- HMe-amd adsorbed on Ni-terminated δ-Ni2Si(100) (axes b < a < c), HMe-amd: N,N'-dimethylacetamidine: rev-vdW-DF2 (remark: this method missed its lab check) E_ads (negative if bound) -1.99 eV, ΔE_form with CH4, NH3 and H2 gases as the energy reference 2.56 eV
- *SiH3SiH2 → *SiH3 + *SiH2 on the Si-terminated (110) facet of Mo3Si: rev-vdW-DF2 (remark: this method missed its lab check; an adsorbate has partly split) activation energy from the adsorbed reactant 0.40 eV
- substitutional Bi on the W site in freestanding 2H-WSe2 monolayer: HSE06 (remark: the spin is unsure; such sites, shapes and spins missed their lab check) net magnetic moment from spin at q = +1 2 μ_B
- Pca2₁ ZrO2 with 6.25% Y on cation sites, compensated by vacancies on 1.56% of O sites, ε = -1% (biaxial), (001) film, Zr30Y2O63 SQS supercell, uniform P reversal, oxygen moving across the cation planes via a Pbcm structure: PBEsol (remark: not checked against measurements) energy barrier for polarization reversal 136.1 meV per formula unit, energy of the switched state relative to the initial state, with the dopant sites unchanged 2.1 meV per formula unit, Ps along c (ΔP/2) 66.1 μC cm⁻²
- amorphous In-Ga-Zn oxide (In:Ga:Zn = 1:1:4), O atom (bonded to 2 Ga and 2 Zn at 1.91 to 2.05 Å), defect-free, quenched sample 2: r2SCAN with semicore states (remark: such values missed their lab check; a learned potential made the glass; the sign means little, as η is near 1) NQCC C_Q for ¹⁷O -2.25 MHz
- clean (110) surface of RuAl, C atom (in C10H8Co; bonded to 2 C and Co, and to 2 Ru of the surface; one of 2 alike) of reacted CoCp2 (split into C10H8Co (on Ru) and 2 × H (on Ru)), θ = 1.00 nm⁻²: RPBE ΔSCF on r2SCAN+rVV10 geometries (remark: its lab check passed, but had no case like this; other products may be lower) C 1s BE (vs. EF, one-point calibration to experiment) 284.45 eV
- gas-phase ligand-exchange TS for Rh(CH2CHCH2)(CO)2 + SiH2Cl2 → RhCl(CO)2 + SiH2ClCH2CHCH2, singlet channel, step 2 out of 2: ωB97X-D3(BJ) imaginary frequency magnitude 170 cm^-1, rhodium–silicon interatomic distance for the additional bond joining the reactants 2.53 Å, order of the additional rhodium-silicon bond between the two reacting species from Mayer analysis 0.46, Σq_Hirshfeld (atoms of reactant 1) 0.37 e
- Rh(acac)3* → Rh(acac)2* + acac* on Si-precovered Rh(111) (10.2 Si/nm²), 1.57 nm² cell, acac: acetylacetonate: r2SCAN+rVV10//rev-vdW-DF2 (remark: the same calculation in rev-vdW-DF2 missed its lab check on clean surfaces' barriers; the saddle is mainly another motion than the bond's breaking; the slab's lower magnetic state isn't used; the clean surface's value is doubtful) transition-state energy relative to that on the clean surface, both referenced to the gas phase 0.18 eV